Simulation summary

With r²SCAN, we obtain for the GdZnGa(10-12) surface (P63/mmc, No. 194) (outermost layer ZnGa, subsurface 2 Gd) a work function of 3.60 eV.
With r²SCAN, we obtain for the NiNb3Se6(0001) surface (P6322, No. 182) (outermost layer half a plane of Ni, subsurface 3 Se) a work function of 4.80 eV.
With r²SCAN, we obtain for the (10-11) surface of BiInO2 (P63/mmc) (ending in half a plane of In over O) a work function of 4.51 eV.
Calculations on the (0001) face of yuanjiangite (AuSn) (outermost layer Sn, subsurface Au) with r²SCAN yield a work function of 4.35 eV.
With r²SCAN, we obtain for the τ-Co20Al3B6(111) surface (outermost layer Al, subsurface 3 B) a work function of 5.18 eV.
Calculations on the Cr3Si(110) surface (Pm-3n, No. 223) (outermost layer Cr, subsurface Cr and Si) with r²SCAN yield a work function of 4.76 eV. Experiment gives Cr3Si (phase not stated) a work function of 3.23 eV (1400 K, thermionic emission).
Calculations on the (103) surface of Ba3Bi2O7 (I4/mmm) (ending in half a plane of O over Ba) with r²SCAN yield a work function of 3.33 eV.
With r²SCAN, we obtain for the FeNi2(100) surface (C2/m, No. 12) (outermost layer FeNi, subsurface 2 Ni) a work function of 4.11 eV.
Calculations on the Sr4Pd5P5(001) surface (Cmcm, No. 63) (outermost layer Pd4P5, subsurface Sr4Pd) with r²SCAN yield a work function of 5.23 eV.
With r²SCAN, we obtain for the (010) surface of Sr2Mg3Cu2 (C2/m) (ending in Sr2Mg3Cu2 over Sr2Mg3Cu2) a work function of 2.99 eV.
Calculations on the (100) surface of Nb3Cr3C (Fd-3m) (ending in Cr2C2 over 2 Cr) with r²SCAN yield a work function of 4.59 eV.
Calculations on the YB2C2(101) surface (P4/mbm, No. 127) (outermost layer half a plane of Y, subsurface BC) with r²SCAN yield a work function of 2.80 eV.